| Compound | System | Theory | Remark | Stable charge with the Fermi level at the VBM of Al0.25Ga0.75N [e] | Stable charge with the Fermi level at the CBM of Al0.25Ga0.75N [e] |
|---|---|---|---|---|---|
| silicon dangling bond bonded to three N with P substituted for the silicon atom, near the interface of Si3N4 on the polar faces of Al0.25Ga0.75N | 1.0 Å from the N-face Al0.25Ga0.75N (000-1) interface (interface 2) into the amorphous Si3N4 | HISS | one site in one model; shallow levels aren't counted; the defect moves or rebonds away from this site | 2 | -2 |
| Ga on Si's site near the interface of SiO2 on the polar faces of Al0.25Ga0.75N | 2.0 Å into the amorphous SiO2 from interface 2, the N face, (000-1), of Al0.25Ga0.75N against SiO2, at a site bonded to 1 N + 3 O | TASK | one site in one model; shallow levels aren't counted | 0.00 | -1 |